monoclinic HfO2 (space group #14), F–La complex (F_O–La_Hf), most favourable atomic arrangement for each defect charge; HSE06 (remark: a charge isn't stable at this strain; not checked against measurements); ΔE_form (+2% biaxial strain, (001) plane, q = -2, EF at VBM): -450 meV